Calculated properties

Calculations on a CuAgY₂O₄(101̄0) slab [P6̄m2, #187] (outermost layer AgO₂, subsurface 2 Y and, on the other side, outermost layer CuO₂, subsurface 2 Y) with r2SCAN meta-GGA yield a mean surface energy of 0.86 J/m², a filled surface states above valence top of 0.28 eV and a mean tensile surface stress averaged over directions of 0.3 N/m.

With r²SCAN+rVV10 with HSE06 band edges, we obtain for a vacant Rb site (VRb) in RbSb₂Po₄ [P1̄, #2] (under the most favorable growth conditions for the defect) a formation energy with Fermi level in mid gap of 0.42 eV.

Calculations on a neutral Al vacancy in Co4Ga3Al [P4/mmm] (Al-rich) with r2SCAN meta-GGA (remark: ends as Co on Al's site beside a vacancy of Co) yield a unrelaxed formation energy of 3.82 eV and a change of net moment of 3.1 μB.

Calculations on a Cu interstitial complexed with a C atom occupying an O lattice site (Cuᵢ–C_{O}) in monoclinic hafnium oxide with r2SCAN meta-GGA (remark: a level of C_O–Cu_i may be missing) yield a transition level above valence band (0/-1) of 2.22 eV.